{"compound": "monoclinic yttrium gallium indium nitride (Y2GaInN4)", "space_group": "Cm", "system": "using the Y2ScInN4 cell parameters", "method": "DFT (PBE)", "⟨d_NN⟩ [Å]": 2.207, "average distance from the Ga site to its 6 nearest neighbors [Å]": 2.368}
{"compound": "LuAlO3", "space_group": "R-3", "system": "on the lattice of ScAlO3", "method": "DFT (LDA)", "⟨d_NN⟩ [Å]": 1.886, "average distance from the Lu site to its 6 nearest neighbors [Å]": 2.159}
{"compound": "tetragonal lithium copper indium selenide (LiCuIn2Se4)", "space_group": "I-4", "system": "-1.5% biaxial strain parallel to (001), zero out-of-plane strain", "method": "DFT (PBEsol)", "⟨d_NN⟩ [Å]": 2.444, "distance from indium to the closest atom in its first coordination shell [Å]": 2.585, "largest In–ligand distance in the first coordination shell [Å]": 2.587}
{"compound": "AsMn2O6P", "system": "atomically thin sheet", "method": "DFT (PBEsol)", "remark": "not the ground state", "⟨d_NN⟩ [Å]": 1.735, "out-of-plane distance between the outermost atoms [Å]": 3.263, "a [Å]": 5.195, "average distance from the O site to the atoms in its nearest-neighbour shell [Å]": 1.850}